yttrium-doped wurtzite AlN (25% of cation sites), stress-free, single Al36Y12N48 special quasirandom structure, lowest-barrier path found without constraints for polarization reversal in 48 formula units by r²SCAN+rVV10 -> V‡ per cation site 24.44 Å³, c/a (TS) 1.588, calculated VBM–CBM gap (at the transition state) 3.0 eV